When the tantalum titanium ruthenium oxide TaTi2RuO8 (Pmmm, #47) is calculated with PET-OMat-S (machine-learned potential), the lowest optical phonon at the zone centre (negative if imaginary) is -179.1 cm⁻¹. When the scandium yttrium nitride Sc3Y2N5 (I4/mmm, #139) is calculated with PET-OMAD-S (machine-learned potential), the lowest optical phonon at the zone centre (negative if imaginary) is 119.2 cm⁻¹. When hexagonal gallium(III) phosphide is calculated with DFT-PBE, the lowest optical phonon at the zone centre (negative if imaginary) is 76.88 cm⁻¹. When the calcium iron hafnium oxide CaFe2HfO6 (R32, #155) is calculated with MACE-MPA-0 (machine-learned potential), the lowest optical phonon at the zone centre (negative if imaginary) is -206.1 cm⁻¹.